r2SCAN+rVV10 predicts that Sb₄AsTe₇ (space group #164) has an absorption cross section per unit volume of a small sphere in water from 400 to 700 nm of 6.6 μm²/μm³ and an absorption cross section per unit volume of a small sphere in water from 700 to 1350 nm of 1.7 μm²/μm³.
r2SCAN+rVV10 gives K₂ScPuTe₄ (space group #10) a mh* (2° from a) of 0.34 m₀, a mh* along b of 1.4 m₀ and a valence-band hole effective mass at an angle of 2° to the reciprocal axis c* of 4.5 m₀.
r2SCAN meta-GGA gives Ba2LaRh (space group P4/nmm) a bulk elastic modulus of 18 GPa.
r2SCAN+U gives GeVF₅ (space group #15) a TC of 8.1 K, a magnetic ordering temperature in the mean-field approximation of 28 K, a Curie–Weiss temperature of 28 K, a magnon bandwidth of 14 meV, a spin-wave stiffness of 6.3 meV Å² and an exchange constant A of 0.05 pJ/m.
r2SCAN+rVV10 predicts that W₃Te₄Se₂ (space group #156) has a DOS effective mass md* of the conduction band of 1.1 m₀, a 300 K effective density of conduction-band states NC of 3e+19 per cm³, an energy of the next conduction band above the lowest one of 0.95 eV, an effective hole mass of 0.78 m₀, a m*_DOS,h of 1.4 m₀ and an effective density of states at the valence band edge at room temperature of 4.2e+19 per cm³.
r2SCAN meta-GGA predicts that Nb4SnC2Se (space group P-6m2) has a plasma frequency of 4.81 eV, a vF,rms of 5.98 ×10⁵ m/s, an electrical resistivity times electron MFP of 14.2 ×10⁻¹⁶ Ω m², an ωp,min of 3.41 eV, a Drude plasma energy (maximum over directions) of 5.37 eV and a ρλ along the most favorable axis of 11.1 ×10⁻¹⁶ Ω m².
r2SCAN meta-GGA predicts that ScMgGa2 (space group P4/mmm) has an interband ε2 at 0.5 eV of 23, an interband ε2 at 0.75 eV of 22, an interband ε2 at 1 eV of 19, an interband ε2 at 1.25 eV of 17, an interband ε2 at 1.5 eV of 25 and an interband ε2 at 2 eV of 35.
r2SCAN meta-GGA predicts that Pt₂CuGe (space group #63) has a N(EF) of 0.30 per eV per atom.
r2SCAN+rVV10 predicts that C₂₄H₂₀N₄O₄ (space group #2) has a volume per atom of 9.2 Å3/atom.
r2SCAN meta-GGA gives Ni2IrZn6 (space group P-3m1) a shortest Ir–Zn distance of 2.51 angstrom, a shortest Ni–Zn distance of 2.51 angstrom and a shortest Zn–Zn bond length of 2.54 angstrom.
r2SCAN meta-GGA gives C14 Laves phase ThMn₂ (space group #194) a N(EF) of 0.90 per eV per atom.
r2SCAN meta-GGA gives EuMnRhGe2 (space group I-4m2) a principal component of the electric field gradient at the europium site of -4.46 ×10²¹ V/m², an electric field gradient asymmetry η at the europium nucleus of 0.24, an unsigned quadrupole coupling constant (QCC) of Eu of 97.3 MHz, a highest NQR transition frequency for Eu of 28.9 MHz, a principal component of the electric field gradient at the manganese site of -0.92 ×10²¹ V/m² and an electric field gradient asymmetry η at the manganese nucleus of 0.45.